DFT results

crystal, space group, theory, largest single-site spin moment (m_max) [μ_B]
SrLaVO4, Aem2, DFT-r2SCAN, 1.800